Simulation summary

| crystal | case | method | remark | ⁷¹Ga C_Q [MHz] |
|---|---|---|---|---|
| low-density a-InGaZnO4 model with ρ = 4.75 g·cm⁻³ | Ga atom (bonded to 4 O; 3.73 Å from the defect) at interstitial H (charge +1; as a hydroxyl; nearest metals Zn at 2.6 Å, In at 2.6 Å, In at 2.7 Å, Ga at 3.3 Å and Ga at 3.6 Å) | LAK on r2SCAN geometries | such values missed their lab check; a learned potential made the glass; includes a lasting rearrangement of the glass; the sign means little, as η is near 1 | 6.4 |